Simulation summary

We ran DFT-r2SCAN on the (001) surface of AuVO3 (space group Imma) (on: cation) and found that its cation-site H₂O adsorption energy is -0.65 eV.

We ran DFT-r2SCAN on the AgSO₄(0 0 1) surface (space group P2₁/m, monoclinic) (on: cation) and found that its cation-site H₂O adsorption energy is -0.74 eV, its cation-site NH₃ adsorption energy is -0.99 eV and its cation-site adsorption energy of H₂O relative to that of NH₃ is 0.26 eV.